With GGA-PBEsol, we obtain for HfZrPt2 (space group #99) an elastic constant C33 of 239.1 GPa, an elastic constant C44 of 53.94 GPa, a Poisson's ratio (Hill average) of 0.309, a longitudinal speed of sound in a polycrystal of 3.655 km/s, a transverse speed of sound in a polycrystal of 1.923 km/s and an elastic Debye temperature of 242.2 K.
Calculations on a (10-10) film of AgTl2VCl6 (about 12 Å thick (on the ordered crystal's own axes), with Br for the outermost Cl) with HSE yield a net magnetic moment of 0.20 μB per atom.
With optB88-vdW, we obtain for La incorporated on the Sc sublattice (La_Sc) in ScAgZn2 (space group #225) (1 out of 8) (remark: doubtful: it includes the strain energy of another functional's geometry) a substitution energy of 0.44 eV.
Calculations on the neutral O vacancy (V_O) (next to 1 Cr) in Ba2CaCr2O6 (space group #139) (44-atom simulation cell, with respect to the elemental phases) with r2SCAN+rVV10 (remark: doubtful: it includes the strain energy of another functional's geometry) yield a formation energy of 5.21 eV.
With r2SCAN+D3(BJ)-ATM, we obtain for a (100) slab of copper(II) tantalate (space group #44) (11.3 Å thin film) a net magnetic moment of 0.11 μB per atom.
With DD-RSH-CAM, we obtain for As incorporated on the N sublattice (As_N) (6-fold site) in YZn3N3 (space group #194) (1 out of 18) a calculated widest gap near the Fermi level of 1.865 eV and a calculated gap between filled and empty levels of 1.865 eV.
Calculations on Sb incorporated on the Se sublattice (Sb_Se) in Ag2CdSiS3Se (space group #8) (1 out of 4) with SevenNet-l3i5 (machine-learned potential) yield a substitution energy of 1.31 eV.
With r²SCAN, we obtain for a (100) slab of calcium wolframate (space group #141) (3.7 Å thin film) an electron affinity of 2.56 eV.
With GGA-PBEsol, we obtain for MgHg2Zn2Te5 (space group #44) a lowest optical phonon at the zone centre (negative if imaginary) of 18.16 cm⁻¹.
Calculations on the neutral Ga vacancy (V_Ga) in Ca2LaGa6 (space group #162) (54-atom simulation cell, with respect to the elemental phases) with HSE (remark: doubtful: it includes the strain energy of another functional's geometry) yield a formation energy of 1.90 eV.
With HISS, we obtain for a (100) film of Co3PtNi2 (about 11 Å thick (on the ordered crystal's own axes), with Fe for the outermost Ni) a calculated band gap of 0.00 eV.
With r²SCAN, we obtain for a (001) film of PtCu4 (about 7 Å thick, with Fe for the outermost Cu) a work function of 4.73 eV.
Calculations on a (10-10) slab of Cu3Sn2Bi (space group #194) (7.3 Å thin film) with r²SCAN yield a work function of 4.42 eV.
With HISS, we obtain for Hf2Ta2CN3 (space group #164) a density of states within about 0.2 eV of the Fermi level of 0.243 states/eV per atom.
With AM05, we obtain for Ir4Co2Ru3 (space group #71) a density of states within about 0.4 eV of the Fermi level of 1.059 states/eV per atom.
Calculations on O incorporated on the N sublattice (O_N) (site 3 of 4) in Y6ScInN8 (space group #10) (1 out of 16) with optB88-vdW (remark: doubtful: it includes the strain energy of another functional's geometry) yield a substitution energy of -2.84 eV.